First-principles data

DFT (r2SCAN) predicts that HgCs4P2 in R-3m, no. 166 has a calculated Eg of 1.1 eV.

DFT-PBE gives TiPt4Si3 in Pm, no. 6 (-2.4% biaxial strain in the (010) plane) an average DOS within approximately ±0.2 eV of the Fermi level of 0.387 states/eV per atom.

WC gives Zn3PBi in Pmm2 (+2.4% biaxial strain in the (001) plane, other dimensions held) (remark: doubtful) a strain energy of 7.781 meV atom⁻¹.

DFT-PBEsol gives SiGe in P63/mmc, no. 194 an average DOS within approximately ±0.2 eV of the Fermi level of 0.364 states/eV per atom, an average vF of 11.19 10⁵ m/s and a total-energy difference E − E_Cm of 242.4 meV atom⁻¹.